Fe(110) on top of N-ended TaN(11−21) (ε-TaN type) by r2SCAN+rVV10 => work of separation 3.38 J/m², work of adhesion (at most twice the metal's surface energy) 3.38 J/m², contact angle 79.1 degrees, spacing 1.43 Å